DFT results

Sc₅Co₄Pd₆Al₄Sb [I-4, no. 82], double counting: fixed, bands: r2scan, kelvin: 600 | r²SCAN+DMFT at 600 K with a fixed double counting, paramagnetic | paramagnet's gap by DMFT 0.0 eV | paramagnet's largest lasting local moment along one axis by DMFT 0.55 μB | largest instantaneous local moment along one axis by DMFT 1.45 μB
ordered Sn₀.₅Ge₀.₂₅Si₀.₂₅ [P2₁/m, no. 11] | DFT (r2SCAN) | volume 28.6 Å³ per atom
GdVB₄ [P6/mmm, no. 191] | DFT (r2SCAN) | density 7.11 g/cm³ | energy above competing phases 63 meV/atom | cohesive energy 6.24 eV/atom | states at Fermi level 0.20 per eV per atom
SrCa(CO3)2 [R-3] | diffusion Monte Carlo on cohesion (with LDA's fixed nodes) | cohesive energy by diffusion Monte Carlo 5.97 eV per atom
Sc3B [P-3m1] | DFT (r2SCAN) | formation energy -0.30 eV per atom
Al₂RuO₆ [P321, no. 150] | DFT (r2SCAN) | largest atomic moment 0.77 μB | magnetisation 0.00 T | size of the spin polarisation at Fermi level 0.00 % | lead of parallel spins over the best other order -20 meV per magnetic atom
LaGaAl [P3m1, no. 156] | DFT (r2SCAN) | formation energy -0.67 eV per atom
Na2VO(SO4)2 [Cc] | r²SCAN+U+rVV10 | computed band gap 2.99 eV
Cu₂P₂O₇ [Fdd2, no. 43] | hybrid DFT (HSE06) | computed band gap 4.11 eV
Li3AsO4 [Pmn21] | hybrid DFT (HSE06) | computed least direct gap 6.65 eV
MnAuF₃ [P2₁/c, no. 14] | r²SCAN+U | formation energy -2.18 eV per atom
Sn2OBr2·H2O [P42] | r²SCAN+rVV10 | magnetic moment 0.00 μB per atom